First-principles data

C5H10Cl2O2 [Cc] was studied in r²SCAN+rVV10, where its mean electron mass equals 2.00 electron masses. Y3Sc2In3 [Immm] was studied in r²SCAN, where its electrons per atom (filled shells, Y 4d) equals 2.1, its band centre from the Fermi level (filled shells, Y 4d) equals -1.65 eV, its electrons per atom (filled shells, Sc 3d) equals 1.8, its band centre from the Fermi level (filled shells, Sc 3d) equals -0.90 eV, its electrons per atom (filled shells, In 5s) equals 1.2 and its band centre from the Fermi level (filled shells, In 5s) equals -5.79 eV. Within r²SCAN+rVV10, cubic TlFr2SbBr6 [Fm-3m, No. 225] is found to have an energy of formation of -1.29 eV per atom. Within r²SCAN, MnCo10B3 [Fm-3m] is found to have a states at the Fermi level per eV per atom of its element (Mn 3d) of 0.47, a states at the Fermi level per eV per atom of its element (Co 3d) of 1.02 and a states at the Fermi level per eV per atom of its element (B 2p) of 0.24.